## MoBr4 on the (110) surface of molybdenum precovered with 10.7 silicon atoms per nm², 1.12 nm² of surface per periodic cell
RPBE//rev-vdW-DF2 results
remark: the same calculation in rev-vdW-DF2 missed its lab check on clean surfaces; an adsorbed state may be short-lived; it may split as it lands; the clean surface was searched harder than the layer
shift in adsorption energy vs. the clean surface (positive if weaker): 3.17 eV

## chd adsorbed on Ru(0001) precovered with 1.3 PhEt per nm², 1.59 nm² cell, PhEt: ethylbenzene, chd: 1,3-cyclohexadiene
r2SCAN+rVV10//rev-vdW-DF2 results
remark: the same calculation in rev-vdW-DF2 missed its lab check on clean surfaces; the clean surface's cell may differ in width
shift in adsorption energy vs. the clean surface (positive if weaker): 0.51 eV

## CHOH adsorbate on Ir(211) predosed with 1.6 hfac per square nanometre, 1.82 nm² cell, hfac: hexafluoroacetylacetonate
rev-vdW-DF2 results
remark: this method missed its lab check on clean surfaces; the clean surface's cell may differ in width
shift in adsorption energy vs. the clean surface (positive if weaker): -0.07 eV

## SiH2Cl2 adsorbed on Ni/Si-terminated NiSi(111) precovered with 1.9 (EtCp) per nm², 1.54 nm² cell
r2SCAN+rVV10//rev-vdW-DF2 results
remark: the same calculation in rev-vdW-DF2 missed its lab check on clean surfaces; an adsorbed state may be short-lived; the clean surface's cell may differ in width
shift in adsorption energy vs. the clean surface (positive if weaker): -0.06 eV

## CH3O/Rh(111) with 1.3 acac nm⁻² preadsorbed, 1.57 nm² cell, acac: acetylacetonate
rev-vdW-DF2 results
remark: this method missed its lab check on clean surfaces; the clean surface's cell may differ in width
shift in adsorption energy vs. the clean surface (positive if weaker): -0.02 eV